BaCu2Se2 [Pnma], (001) surface, 21.3 Å film; GGA-PBEsol; average nearest-neighbor distance 2.555 angstrom; film thickness (nucleus to nucleus) 19.60 angstrom; smallest interatomic separation 2.331 angstrom
Nb2Ni [I4/mcm], (100) surface, 12.3 Å film; r2SCAN meta-GGA; average nearest-neighbor distance 2.541 angstrom; film thickness (nucleus to nucleus) 10.73 angstrom; smallest interatomic separation 2.428 angstrom
Rh3Pt7, (100)-oriented slab, approximately 14 Å thick, {110} in cubic notation, with gold replacing the outermost platinum; GGA-PBEsol; average nearest-neighbor distance 2.694 angstrom; z_max − z_min of the atomic positions 12.45 angstrom; nearest-neighbour separation between a substitutional atom and the host film 2.746 angstrom
ordered BaS0.25Se0.75(11-20) [R-3m], 11.5 Å thin film; HSE06 hybrid DFT; average nearest-neighbor distance 3.171 angstrom; film thickness (nucleus to nucleus) 9.274 angstrom; smallest interatomic separation 3.064 angstrom
Au2SnSb [R3m], (11-20) surface, 10.3 Å film; GGA-PBEsol; average nearest-neighbor distance 2.746 angstrom; film thickness (nucleus to nucleus) 9.016 angstrom; smallest interatomic separation 2.680 angstrom
ScPd2In2(0001) [P-3m1], 5.5 Å thin film; r2SCAN meta-GGA; average nearest-neighbor distance 2.789 angstrom; film thickness (nucleus to nucleus) 3.709 angstrom; smallest interatomic separation 2.785 angstrom
AlNbC2(10-10) [R-3m], 9.0 Å thin film; r2SCAN meta-GGA; average nearest-neighbor distance 2.033 angstrom; film thickness (nucleus to nucleus) 7.930 angstrom; smallest interatomic separation 1.923 angstrom
CoAlGe(100) [P4/nmm], 7.8 Å thin film; r2SCAN meta-GGA; average nearest-neighbor distance 2.362 angstrom; film thickness (nucleus to nucleus) 6.240 angstrom; smallest interatomic separation 2.307 angstrom
CaSb(11-20) [R3m], 4.8 Å thin film; r2SCAN meta-GGA; average nearest-neighbor distance 2.969 angstrom; film thickness (nucleus to nucleus) 2.989 angstrom; smallest interatomic separation 2.923 angstrom
Mo2Ru3Ni(11-20) [P-6m2], 8.2 Å thin film; GGA-PBEsol; average nearest-neighbor distance 2.511 angstrom; film thickness (nucleus to nucleus) 6.755 angstrom; smallest interatomic separation 2.343 angstrom
Sc2ZrN3 [P-3m1], (10-10) surface, 11.0 Å film; r2SCAN meta-GGA; average nearest-neighbor distance 2.141 angstrom; film thickness (nucleus to nucleus) 9.725 angstrom; smallest interatomic separation 2.006 angstrom
CaRhSb2(100) [P4/nmm], 6.5 Å thin film; r2SCAN meta-GGA; average nearest-neighbor distance 2.840 angstrom; film thickness (nucleus to nucleus) 4.816 angstrom; smallest interatomic separation 2.521 angstrom
Nb2Co3Ge(10-10) [P63/mmc], 12.6 Å thin film; r2SCAN meta-GGA; average nearest-neighbor distance 2.420 angstrom; film thickness (nucleus to nucleus) 11.25 angstrom; smallest interatomic separation 2.207 angstrom
ordered Mg0.2Zn0.8Rh(110) [P4/mmm], 4.2 Å thin film; r2SCAN meta-GGA; average nearest-neighbor distance 2.574 angstrom; film thickness (nucleus to nucleus) 2.563 angstrom; smallest interatomic separation 2.545 angstrom
Mg2Sc2Co(001) [I4/mmm], 10.0 Å thin film; r2SCAN meta-GGA; average nearest-neighbor distance 2.921 angstrom; film thickness (nucleus to nucleus) 7.563 angstrom; smallest interatomic separation 2.726 angstrom
LuAlSi(110) [Cmcm], 14.7 Å thin film; r2SCAN meta-GGA; average nearest-neighbor distance 2.678 angstrom; film thickness (nucleus to nucleus) 13.94 angstrom; smallest interatomic separation 2.602 angstrom